With HISS, we obtain for C40 molybdenum disilicide a computed E$_{gap}$ of 0.68 eV.
Calculations on YRhPtPd (space group Pmmm) with optB88-vdW yield a computed E$_{gap}$ of 0.00 eV.
With DFT (PBEsol), we obtain for V$_2$CrMoPt$_8$ (space group Fmmm) (remark: not the ground state) a computed E$_{gap}$ of 0.00 eV.
Calculations on Ti6W3Ni2Pd (space group Immm) with HSEsol yield a computed E$_{gap}$ of 0.00 eV.
With hybrid DFT (HSE06), we obtain for Ag$_2$TiSe$_3$ (space group Imm2) a computed E$_{gap}$ of 1.64 eV.
Calculations on Mg$_2$PbSnS$_4$ (space group Pmm2) with DD-r²SCANH yield a computed E$_{gap}$ of 1.46 eV.
With hybrid DFT (HSE06), we obtain for ordered Rb$_{0.5}$K$_{1.5}$S (space group P-4m2) a computed E$_{gap}$ of 3.12 eV.
Calculations on SrCaPt$_3$Zn (space group R3m) (uniaxial [1-100] strain of -1.5%) with DFT (r2SCAN) yield a computed E$_{gap}$ of 0.00 eV.